We ran r2SCAN meta-GGA on O<sub>2</sub>Zr<sub>5</sub> [#15] and found that its shear modulus is 78.6 GPa, its Young's modulus is 201 GPa, its Poisson ratio is 0.28, its density is 6.77 g/cm³, its hydrostatic bulk modulus is 151 GPa and its universal anisotropy index is 0.19.

When Au<sub>5</sub>InPd<sub>6</sub> [#71] is calculated with r2SCAN meta-GGA, the unscreened plasma energy of free electrons is 5.90 eV, the least unscreened plasma energy over polarisations is 5.62 eV, the plasmonic quality −ε1/ε2 at 633 nm is 0.48, the sunlight absorbed by an opaque piece is 35 %, the daylight through a 10 nm film is 27 % and the width of hyperbolic range is 0.00 eV.